DFT results

## ordered In0.5Al1.5Ru (space group P4/mmm)
DFT-HSE06 results
lowest optical phonon at the zone centre (negative if imaginary): 79.65 cm⁻¹

## SrClBr (space group R-3m), on the lattice of BaClBr
DFT-HSE06 results
lowest optical phonon at the zone centre (negative if imaginary): 44.16 cm⁻¹

## Ga2TaTi4V (space group I4/mmm)
DFT-PBEsol results
lowest optical phonon at the zone centre (negative if imaginary): 78.78 cm⁻¹

## AsLa2Ni2P (space group P-6m2)
DFT-PBEsol results
lowest optical phonon at the zone centre (negative if imaginary): 72.19 cm⁻¹
resistivity from phonons at 300 K (in the basal plane): 28.33 μΩ cm
resistivity from phonons at 300 K (along c): 106.8 μΩ cm
electron-phonon coupling constant λ: 0.208
electrons' mean free path at 300 K: 8.231 nm

## CdZn2O3 (space group Imm2)
DFT-PBEsol results
lowest optical phonon at the zone centre (negative if imaginary): 75.38 cm⁻¹

## In6P5As (space group Pmm2)
DFT-r2SCAN results
lowest optical phonon at the zone centre (negative if imaginary): 46.49 cm⁻¹
mean lattice thermal conductivity at 300 K: 38.80 W/(m K)
mean lattice thermal conductivity at 300 K with a single isotope of each element: 38.97 W/(m K)

## InZr2 (space group I4/mmm)
HSEsol results
lowest optical phonon at the zone centre (negative if imaginary): 110.4 cm⁻¹

## ordered Cs0.25K0.75H (space group I4/mmm), (001) biaxial strain, ε = +0.8%
DFT-r2SCAN results
lowest optical phonon at the zone centre (negative if imaginary): 55.44 cm⁻¹
mean electronic relative permittivity: 2.660
long-wavelength refractive index (mean over directions): 1.631
birefringence (extraordinary less ordinary index): -0.009

## S2Se4Ti3 (space group P3m1), (0001) biaxial strain, ε = +1%
r2SCAN+D3(BJ) results
lowest optical phonon at the zone centre (negative if imaginary): 26.28 cm⁻¹

## Al4CuIr (space group R-3m)
DFT-PBEsol results
lowest optical phonon at the zone centre (negative if imaginary): 92.61 cm⁻¹
resistivity from phonons at 300 K (in the basal plane): 7.876 μΩ cm
resistivity from phonons at 300 K (along c): 11.21 μΩ cm
electron-phonon coupling constant λ: 0.326
electrons' mean free path at 300 K: 13.73 nm

## C2Cr (space group P6/mmm), lattice parameters set to CrB2 values
MACE-MPA-0 (machine-learned potential) results
lowest optical phonon at the zone centre (negative if imaginary): -266.6 cm⁻¹

## CsCo2P2 (space group I4/mmm), +0.8% uniaxial strain along [001]
PET-OMat-S (machine-learned potential) results
lowest optical phonon at the zone centre (negative if imaginary): 62.98 cm⁻¹

## Cl5K2STa (space group I4mm)
DFT-PBEsol results
lowest optical phonon at the zone centre (negative if imaginary): -42.76 cm⁻¹
mean electronic relative permittivity: 3.500
long-wavelength refractive index (mean over directions): 1.871
birefringence (extraordinary less ordinary index): 0.071

## AlAuCdTe3 (space group Cm)
MACE-MPA-0 (machine-learned potential) results
lowest optical phonon at the zone centre (negative if imaginary): 24.47 cm⁻¹

## Cu4Ni2Sb3Sn3 (space group R32), +3% (11-20) biaxial strain, out-of-plane dimension fixed
DFT-PBEsol results
lowest optical phonon at the zone centre (negative if imaginary): 73.08 cm⁻¹

## Ge3Si2Sn (space group Cm), (001) biaxial strain, ε = -1%
GFN1-xTB (tight binding) results
lowest optical phonon at the zone centre (negative if imaginary): 48.47 cm⁻¹

## wurtzite ZnS (space group P63mc), +6.75% shear strain between [1-100] and [0001]
DFT-r2SCAN results
lowest optical phonon at the zone centre (negative if imaginary): 71.81 cm⁻¹

## K2GeBr4 (space group C2/m), on the lattice of K2SnBr4
PET-MAD-S 1.6 (machine-learned potential) results
lowest optical phonon at the zone centre (negative if imaginary): -79.82 cm⁻¹

## Ir5Ta (space group C2/m)
DFT-r2SCAN results
lowest optical phonon at the zone centre (negative if imaginary): 110.1 cm⁻¹

## Ag2Zn (space group I4/mmm), (100) biaxial strain, ε = -1.2%
MACE-MPA-0 (machine-learned potential) results
lowest optical phonon at the zone centre (negative if imaginary): 87.74 cm⁻¹

## Pt5Se6Te4 (space group P3m1), at 1 GPa
r2SCAN+D3(BJ) results
lowest optical phonon at the zone centre (negative if imaginary): 24.02 cm⁻¹

## MgSb2Zn2 (space group P-3m1)
SevenNet-l3i5 (machine-learned potential) results
lowest optical phonon at the zone centre (negative if imaginary): 38.08 cm⁻¹

## Sr5Sb2OTe (space group P4/mmm)
DFT-HSE06 results
lowest optical phonon at the zone centre (negative if imaginary): 40.11 cm⁻¹

## BaF6V (space group R-3m)
SevenNet-0 (machine-learned potential) results
lowest optical phonon at the zone centre (negative if imaginary): 16.22 cm⁻¹